{"compound": "rutile GeO2", "space_group": "P42/mnm", "system": "S on O's site", "method": "DD-RSH-CAM", "(+/0) donor level above the valence band [eV]": 2.32, "(+/0) donor level below the conduction band [eV]": 2.81}
{"compound": "Zn₂SnSiN₄", "space_group": "Pmn2₁, #31", "system": "hydrogen interstitial (Hᵢ)", "method": "r2SCAN with HSE06 band edges", "(+/0) donor level above the valence band [eV]": 2.52, "(+/0) donor level below the conduction band [eV]": 0.03}
{"compound": "Li8PtO6", "space_group": "R-3", "system": "(0001) surface, ending in 3 Li over 3 O, from the bulk band edges", "method": "r²SCAN", "ionization energy [eV]": 3.24}
{"compound": "Zn₂(TeO₃)Br₂", "space_group": "Pccn, #56", "system": "bromine vacancy diffusion, ion charge: -1, path: the easiest that leads in all three directions", "method": "r2SCAN+rVV10 on a learned potential's paths", "activation energy for migration in all three dimensions [eV]": 3.87}
{"compound": "ZrNiP₂", "space_group": "P4/nmm, #129", "system": "(001) slab, a half layer of P termination above Zr", "method": "r²SCAN", "surface energy [J m⁻²]": 1.33}
{"compound": "beta-CoSn₃", "system": "neutral vacant tin site (Vac_Sn), site 32g at 0.2 0.05 0.04, Sn-rich", "method": "r²SCAN", "formation energy before geometry optimization [eV]": 1.49, "change in total magnetic moment [μB]": 0.0}
{"compound": "Ni₃Pt", "space_group": "P4/mmm, #123", "system": "(001) slab, Pt termination above Ni and, on the other side, Ni termination above Ni and Ni", "method": "r²SCAN", "average surface energy [J m⁻²]": 2.22, "azimuthally averaged mean surface stress (tensile > 0) [N/m]": 2.6}
{"compound": "AcSF", "space_group": "P4/nmm, #129", "system": "magnesium replacing actinium (Mg_Ac), in the growth that favours it most", "method": "r2SCAN with HSE06 band edges", "remark": "further charges may be stable", "ΔEf(q = 0) with the Fermi energy at the VBM [eV]": 2.54, "ΔEf(q = -1) with the Fermi energy at the VBM [eV]": 3.30}
{"compound": "Rh₅Al₆", "space_group": "Immm, #71", "system": "(011) slab, Al termination above Rh and Al", "method": "r²SCAN", "surface energy [J m⁻²]": 2.04}
{"compound": "CsBeAsO4", "space_group": "Pna21", "system": "(110) surface, ending in half a plane of O over 2 Cs", "method": "r²SCAN", "surface energy [J m⁻²]": 0.38}
{"compound": "orthorhombic YF₃", "space_group": "Pnma, #62", "system": "copper interstitial (Cuᵢ)", "method": "r2SCAN with HSE06 band edges", "remark": "further charges may be stable", "unpaired electron number in the q = +3 state": 2, "unpaired electron number in the q = +2 state": 1, "unpaired electron number in the q = +1 state": 0.00, "unpaired electron number in the q = -1 state": 0.00}
{"compound": "NbNi4Rh", "space_group": "F-43m", "system": "(110) surface, ending in NbNi2Rh over 2 Ni", "method": "r²SCAN", "work function Φ [eV]": 4.46}